When rhombohedral AlGa3Mg2O8 [R-3m] is calculated with DFT-r2SCAN, the theoretical band gap is 4.34 eV.
When tetragonal AgGaGe2Sr [I-4m2] is calculated with OFR2, the theoretical band gap is 0.00 eV.
We ran HSEsol on NiSn [P63/mmc] (-0.75% uniaxial strain along [0001]) and found that its theoretical band gap is 0.00 eV.
When Hf2SnSb3 [P-4m2] (+2.25% biaxial strain in the (100) plane, other dimensions held) is calculated with HISS, the theoretical band gap is 0.00 eV.
When RbTlCuAuI4 [C2] (+0.5% uniaxial strain along [100]) is calculated with HSE12s, the theoretical band gap is 3.80 eV.
When MgY2SiO6 [I4/m] is calculated with DFT (LDA), the theoretical band gap is 3.56 eV.
When monoclinic At4La3Se3TeY [Cm] is calculated with optB86b-vdW, the theoretical band gap is 1.92 eV.
We ran DD-PBE0 on rhombohedral Cs2HgNa2Sb2 [R-3m] and found that its theoretical band gap is 1.64 eV.
We ran DFT-PBEsol on tetragonal CaCuGeSi2 [I4mm] (keeping the CaPtGeSi2 lattice) and found that its theoretical band gap is 0.00 eV.
We ran HISS on tetragonal Ge2LaPdSi [I4mm] and found that its theoretical band gap is 0.00 eV.
When ZrSn2SSe5 [P3m1] is calculated with HSEsol, the theoretical band gap is 0.89 eV.
As measured, MgO (Fm-3m) has a band gap of 7.83 eV. When rhombohedral MgO [R-3m] is calculated with DD-r2SCANH, the theoretical band gap is 7.81 eV.
We ran DFT-HSE06 on K2Li4PSb [Pmm2] and found that its theoretical band gap is 1.32 eV.
When monoclinic AlBiTe3 [P21/m] is calculated with DFT-HSE06, the theoretical band gap is 0.58 eV.
We ran LDA+U on rhombohedral CdIn2O6Zn2 [R3m] (external pressure of 5 GPa) and found that its theoretical band gap is 0.73 eV.
When orthorhombic ordered Cd0.75Zn0.25Se [Amm2] is calculated with DD-RSH-CAM, the theoretical band gap is 1.99 eV.